Simulation summary

r2SCAN+rVV10 gives the monoclinic KNa(N3)2 (11-1) surface (C2/m) a surface energy of 0.24 J/m2. DFT (r2SCAN) gives the orthorhombic NdPaN2Se (011) surface (Pnnm) a surface energy of 0.89 J/m2. r2SCAN+rVV10 predicts that the (0001) surface of Ti2In2N (P-3m1) has a surface energy of 0.68 J/m2. DFT (r2SCAN) predicts that the orthorhombic DyRhSi (101) surface (Pnma) has a surface energy of 1.27 J/m2. r2SCAN+rVV10 predicts that the (10-10) surface of breithauptite (NiSb) (P63/mmc) (no spin) has a surface energy of 1.14 J/m2. r2SCAN+rVV10 predicts that the orthorhombic TaWMo (001) surface (Fmm2) has a surface energy of 3.36 J/m2. DFT (r2SCAN) predicts that the tetragonal Ir4Ga4Sn (001) surface (P4mm) has a surface energy of 0.86 J/m2. DFT (r2SCAN) predicts that the (001) surface of Zr3Si4Te2 (I4/mmm) has a surface energy of 0.07 J/m2. DFT (r2SCAN) predicts that the tetragonal SrNi2Ge2 (103) surface (I4/mmm) (no spin) has a surface energy of 0.90 J/m2. r2SCAN+rVV10 gives the rock salt yttrium monoxide (100) surface a surface energy of 0.98 J/m2. DFT (PBE) gives the (20-21) surface of LaRu3Si2 (P6/mmm) a surface energy of 1.65 J/m2. r2SCAN+rVV10 gives the rhombohedral bismuth sulfochloride (01-15) surface (R-3m) (remark: perhaps lowered by a distortion) a surface energy of 0.27 J/m2. DFT (PBE) gives the (210) surface of Pt2Ga (Fm-3m) a surface energy of 1.23 J/m2. DFT (r2SCAN) gives the (110) surface of Ir3P2 (P-4m2) a surface energy of 1.67 J/m2. DFT (r2SCAN) predicts that the orthorhombic OsIr (101) surface (Pmma) has a surface energy of 3.24 J/m2. DFT (r2SCAN) gives the tetragonal YNiBC (111) surface (P4/nmm) (no spin) a surface energy of 1.58 J/m2. r2SCAN+rVV10 predicts that the (10-1) surface of TlAg2AuTe2 (C2/m) has a surface energy of 0.49 J/m2. DFT (r2SCAN) predicts that the Sm2Hf2O7 pyrochlore (331) surface (another cut) has a surface energy of 1.44 J/m2. DFT (PBE) gives the (111) surface of NaPt3 (Pm-3m) a surface energy of 0.95 J/m2. r2SCAN+rVV10 gives the cubic barium stannate (210) surface (Pm-3m) a surface energy of 1.65 J/m2. DFT (r2SCAN) predicts that the tetragonal RbIr2Ge2 (001) surface (I4/mmm) (another cut) has a surface energy of 0.55 J/m2. DFT (r2SCAN) gives the triclinic TaSbO5 (010) surface (P-1) a surface energy of 1.24 J/m2. DFT (r2SCAN) gives the hexagonal La3CuSiS7 (11-21) surface (P63) a surface energy of 0.77 J/m2. DFT (PBE) predicts that the hexagonal LiBa2Si3 (0001) surface (P6/mmm) has a surface energy of 0.77 J/m2.